First-principles data

Task: estimate the r²SCAN+rVV10 result for a shorted MIM capacitor with a wurtzite Al₀.₇₅Sc₀.₂₅N(0001) dielectric and Mo(110) electrodes (8 cation planes thick, ordered alloy with zigzag chains of the rarer cation, bcc Mo strained to fit the film, abrupt single-domain model, at the interface that the polarization points away from) (remark: not checked against measurements; the electrode is strained by up to 6.3%).
Answer: interface distance d from the film's terminal cations to the electrode's first atomic layer 2.62 Å, first-layer buckling of the electrode 0.53 Å, net charge of the nearer electrode half by Bader partitioning, normalised to interface area 3.67 e/nm², Bader atomic charge averaged over the film's outermost N atoms -2.04 e and maximum protrusion of film nitrogen beyond the film's outermost cations 0.77 Å

Q: What does r²SCAN+rVV10 give for (001)-oriented polar orthorhombic HfO₂ (space group Pca2_1) between short-circuited titanium-terminated TiN(111) electrodes (8 cation planes thick, rock-salt TiN strained to fit the film, abrupt single-domain model, polarization counted from cubic fluorite, at the interface that the polarization points away from) (remark: not checked against measurements)?
A: The interface distance d from the film's terminal cations to the electrode's first atomic layer is 2.77 Å, the first-layer buckling of the electrode is 0.16 Å, the net charge of the nearer electrode half by Bader partitioning, normalised to interface area is 6.33 e/nm², the Bader atomic charge averaged over the film's outermost O atoms is -1.40 e and the maximum protrusion of film oxygen beyond the film's outermost cations is 1.67 Å.

Q: What does r²SCAN+rVV10 give for a shorted capacitor of wurtzite Al0.67Sc0.33N (0001) between Pt(111) electrodes (8 cation planes thick, ordered alloy with zigzag chains of the rarer cation, at +1% biaxial strain, fcc Pt strained to fit the film, abrupt single-domain model, at the interface that the polarization points away from) (remark: not checked against measurements)?
A: The interface distance d from the film's terminal cations to the electrode's first atomic layer is 2.55 Å, the first-layer buckling of the electrode is 0.41 Å, the net charge of the nearer electrode half by Bader partitioning, normalised to interface area is 0.49 e/nm², the Bader atomic charge averaged over the film's outermost N atoms is -1.83 e and the maximum protrusion of film nitrogen beyond the film's outermost cations is 0.48 Å.

Task: estimate the r²SCAN+rVV10 result for a shorted MIM capacitor with a wurtzite Al₀.₆₇Sc₀.₃₃N(0001) dielectric and Mo(110) electrodes (8 cation planes thick, ordered alloy with zigzag chains of the rarer cation, bcc Mo strained to fit the film, abrupt single-domain model, with 1 N added for each outermost cation at its top interface, polarized away from the top interface, at the interface that the polarization points toward) (remark: not checked against measurements; an electrode reconstructed).
Answer: interface distance d from the film's terminal cations to the electrode's first atomic layer 2.59 Å, first-layer buckling of the electrode 0.44 Å, net charge of the nearer electrode half by Bader partitioning, normalised to interface area -3.04 e/nm², Bader atomic charge averaged over the film's outermost N atoms -2.21 e and maximum protrusion of film nitrogen beyond the film's outermost cations -0.28 Å

Task: estimate the r²SCAN+rVV10 result for a shorted capacitor of tetragonal (P4mm) KNbO3 (001) between Ag(001) electrodes (17 cation planes thick, ending in KO, fcc Ag strained to fit the film, abrupt single-domain model, at the interface that the polarization points toward) (remark: not checked against measurements).
Answer: interface distance d from the film's terminal cations to the electrode's first atomic layer 2.69 Å, first-layer buckling of the electrode 0.51 Å, net charge of the nearer electrode half by Bader partitioning, normalised to interface area 1.02 e/nm², Bader atomic charge averaged over the film's outermost O atoms -1.18 e and maximum protrusion of film oxygen beyond the film's outermost cations 0.12 Å

Q: What does r²SCAN+rVV10 give for a short-circuited Pt(111)/Hf₀.₅Zr₀.₅O₂(111)/Pt(111) capacitor with the film in the ferroelectric Pca2_1 phase (4 cation planes thick, ordered alloy, fcc Pt strained to fit the film, abrupt single-domain model, polarization counted from cubic fluorite, at the interface that the polarization points away from) (remark: not checked against measurements; an electrode reconstructed)?
A: The interface distance d from the film's terminal cations to the electrode's first atomic layer is 3.01 Å, the first-layer buckling of the electrode is 0.18 Å, the net charge of the nearer electrode half by Bader partitioning, normalised to interface area is 0.45 e/nm², the Bader atomic charge averaged over the film's outermost O atoms is -1.21 e and the maximum protrusion of film oxygen beyond the film's outermost cations is 1.09 Å.

Task: estimate the r²SCAN+rVV10 result for a capacitor at V = 0 (film: wurtzite Al₀.₇₅Y₀.₂₅N (0001), both electrodes: NbN (111) with N termination) (film thickness 8 cation layers, ordered zigzag chains of the minor cation, B1-NbN constrained to the film's in-plane lattice, abrupt junctions, one domain, polarization away from the junction considered) (remark: not checked against measurements; the electrode is strained by up to 7.4%; an electrode reconstructed; the film reconstructed here).
Answer: interface distance d from the film's terminal cations to the electrode's first atomic layer 2.95 Å, first-layer buckling of the electrode 0.29 Å, net charge of the nearer electrode half by Bader partitioning, normalised to interface area 1.76 e/nm², Bader atomic charge averaged over the film's outermost N atoms -2.07 e and maximum protrusion of film nitrogen beyond the film's outermost cations 0.50 Å

Task: estimate the r²SCAN+rVV10 result for the Ru/o-ZrO₂/Ru stack in short circuit ((111)-oriented Pca2_1 film, (0001)-oriented metal) (6 cation planes thick, hcp Ru strained to fit the film, abrupt single-domain model, polarization counted from cubic fluorite, at the interface that the polarization points away from) (remark: not checked against measurements).
Answer: interface distance d from the film's terminal cations to the electrode's first atomic layer 2.89 Å, first-layer buckling of the electrode 0.16 Å, net charge of the nearer electrode half by Bader partitioning, normalised to interface area 1.40 e/nm², Bader atomic charge averaged over the film's outermost O atoms -1.25 e and maximum protrusion of film oxygen beyond the film's outermost cations 0.98 Å